Calculated properties

We ran r2SCAN on a Ga atom (bonded to 4 O at 1.80 to 1.94 Å) in amorphous InGaZnO<sub>4</sub> generated with a cooling rate of 270 K/ps (quenched, defect-free, sample ID 3) (remark: such values missed their lab check; a learned potential made the glass) and found that its quadrupole coupling C_Q of ⁷¹Ga is 20.5 MHz and its field-gradient asymmetry η is 0.68.